clean (100) surface of TiN, reaction [Cl]* + Ru(EtCp)2 → EtCp* + [Cl]Ru(EtCp) (Ru(EtCp)2 = bis(ethylcyclopentadienyl)ruthenium) at a full inhibitor layer of chlorotrimethylsilane (bound by SiMe3Cl → SiC3H9* + Cl*; 2.2 per nm²), less one molecule per cell,, 1.78 nm² cell, gas at 10 Pa / transition-state theory on r²SCAN+rVV10 (remark: not checked against measurements; no saddle was found; the products lie above the transition state; with estimated vibrations) / log10 of the probability of reaction per gas-surface collision at 250 °C: -21.3
silylation channel of the gas-phase SiCl4 + Si2H6 reaction leading to SiH3SiCl3 + SiH3Cl / transition-state theory with Eckart tunneling on ωB97M-V//ωB97X-D3(BJ) (remark: not checked against measurements) / base-10 logarithm of the high-pressure-limit probability of reaction per collision at 100 °C: -41.6 / base-10 logarithm of the high-pressure-limit probability of reaction per collision at 200 °C: -33.9 / base-10 logarithm of the high-pressure-limit probability of reaction per collision at 300 °C: -28.8 / base-10 logarithm of the high-pressure-limit probability of reaction per collision at 400 °C: -25.1
abstraction SiHCl3(g) + O(g) → SiCl3(g) + OH(g) / transition-state theory with Eckart tunneling on ωB97M-V//ωB97X-D3(BJ) / base-10 logarithm of the high-pressure-limit probability of reaction per collision at 100 °C: -3.1 / base-10 logarithm of the high-pressure-limit probability of reaction per collision at 200 °C: -3.0 / base-10 logarithm of the high-pressure-limit probability of reaction per collision at 300 °C: -2.8 / base-10 logarithm of the high-pressure-limit probability of reaction per collision at 400 °C: -2.7
bare W(110) surface, reaction Hf(MeCp)2Me(OMe) → C14H19HfO* + H* (by C-H scission; Hf(MeCp)2Me(OMe) = methoxo(methyl)bis(methylcyclopentadienyl)hafnium) at a full inhibitor layer of acetic acid (bound by AcOH → C2H3O2* + ½ H2; 7.4 per nm²), 1.48 nm² cell, gas at 10 Pa / transition-state theory on optB88-vdW//r²SCAN+rVV10 (remark: not checked against measurements; from a constrained structure, not a true saddle; the inhibitors move aside, over an unknown barrier; with estimated vibrations) / log10 of the probability of reaction per gas-surface collision at 250 °C: -47.3